DFT results

amorphous Ge34Ga20Te30Se16 / r2SCAN with HSE06's shift (remark: a learned potential made the glass; this method failed a lab check: Tauc gap, between like materials) / calculated Tauc gap: 0.839 eV
glassy SiO$_{2}$–Al$_{2}$O$_{3}$–K$_{2}$O–P$_{2}$O$_{5}$ (62.1 mol% SiO$_{2}$, 17.2 mol% Al$_{2}$O$_{3}$, 11 mol% K$_{2}$O, 9.7 mol% P$_{2}$O$_{5}$) / r2SCAN with HSE06's shift (remark: a learned potential made the glass) / calculated Tauc gap: 6.76 eV / refractive index at 633 nm: 1.479
glassy Ge$_{36}$As$_{29}$Te$_{35}$ (at.%) / r2SCAN with HSE06's shift (remark: a learned potential made the glass; this method failed a lab check: Tauc gap, between like materials) / calculated Tauc gap: 0.617 eV
amorphous Al53B28Na14Ti5 oxide / r2SCAN with HSE06's shift (remark: a learned potential made the glass) / calculated Tauc gap: 4.36 eV / refractive index at 633 nm: 1.607
glassy As$_{32}$Te$_{29}$Se$_{39}$ (at.%) / r2SCAN with HSE06's shift (remark: a learned potential made the glass; this method failed a lab check: Tauc gap, between like materials) / calculated Tauc gap: 1.01 eV
glassy Si$_{0.5}$B$_{0.32}$Y$_{0.18}$O$_{0.75}$N$_{0.67}$ / r2SCAN with HSE06's shift (remark: a learned potential made the glass) / calculated Tauc gap: 4.62 eV / refractive index at 633 nm: 1.826
amorphous Hf47La28Al25 oxynitride with 35% N / r2SCAN with HSE06's shift (remark: a learned potential made the glass) / calculated Tauc gap: 3.50 eV / refractive index at 633 nm: 2.221
glassy Y$_{0.92}$Sr$_{0.08}$O$_{0.61}$N$_{0.57}$ / r2SCAN with HSE06's shift (remark: a learned potential made the glass) / calculated Tauc gap: 2.85 eV / refractive index at 633 nm: 2.348